- tetragonal Sc₄CON₂ (I4/mmm): r2SCAN meta-GGA shear modulus G 156 GPa, Young's modulus E 369 GPa, lateral contraction ratio ν 0.18, mass per unit volume 4.21 g/cm^3, hydrostatic bulk modulus 195 GPa, A_U 0.02
- DyCoSn (Pnma): r2SCAN meta-GGA shear modulus G 50.1 GPa, Young's modulus E 124 GPa, lateral contraction ratio ν 0.24, mass per unit volume 9.03 g/cm^3, hydrostatic bulk modulus 77.5 GPa, A_U 0.31